Calculated properties

non-crystalline Zr₃₃.₃₃O₆₆.₆₇, Fe incorporated on the Zr site, ⟨…⟩ over sites | r²SCAN (remark: the same calculation in HSE06 failed its lab check; a learned potential made the glass) | transition level above valence band (0/-1): 0.97 eV | transition level above valence band (-1/-2): 2.83 eV | transition level above valence band (-2/-3): 4.11 eV
stibnite Sb₂S₃ in #62, F incorporated on the S sublattice, multiplicity 4, Wyckoff letter c, fractional position 0.38, 0.25, 0.56 | HSE06 (remark: further charges may be stable) | transition level above valence band (+1/-1): 1.48 eV | transition level below conduction band (+1/-1): 0.33 eV